gallium aluminum arsenide (Ga$_{2}$AlAs$_{3}$) in R3, In$_\text{Al}$ (site 2 of 2), 1/4 substitution
functional: r2SCAN+D3(BJ)-ATM
substitution energy E$_{sub}$: 0.58 eV